First-principles data

Calculations on a loss peak (mostly the antisymmetric C-H stretch of CH3 bonded to C) in the infrared difference spectrum (after less before, reacting groups only, field normal to the surface, 20 cm-1 line width) of the step O-H* + O-SiH2(NHtBu)* → (O)2SiH2* + tBuNH2 (earlier: SiH2(NHtBu)2 binds at O-H and loses NHtBu as tBuNH2) on amorphous InGaZnO4 with 6.9 OH per nm² (1.2 nm² cell) with r2SCAN+rVV10 (remark: not checked against measurements; one small patch, and a learned potential made the glass; the product may have lower forms) yield an infrared (IR) absorption intensity lost per simulation cell, as for one line of the same height of 27 km/mol.
Calculations on a loss peak (mostly the O-H stretch of OH bonded to B) in the infrared difference spectrum (after less before, reacting groups only, field normal to the surface, 20 cm-1 line width) of the step B-O-H* + HfCl4 → B-O-HfCl3* + HCl (earlier: BCl3 binds at O-H and loses Cl as HCl, then H2O replaces the grafted group's Cl with OH, releasing HCl (twice)) on alpha-cristobalite SiO2 (101) surface carrying 4.9 × 10¹⁴ single silanols/cm² (1.6 nm² surface cell) with r2SCAN+rVV10 (remark: not checked against measurements; the product may have lower forms) yield an infrared (IR) absorption intensity lost per simulation cell, as for one line of the same height of 36 km/mol.